Task: estimate the r²SCAN+rVV10 result for PtS2 (#61).
Answer: a-axis length 5.434 Å, unit-cell edge length b 5.519 Å, c-axis length 8.002 Å, mass density 7.174 g cm⁻³, mean NN distance 2.182 Å and mean layer spacing 4.001 Å
In experiments on PtS2 (P-3m1), the density is 7.66 g/cm³ (298 K).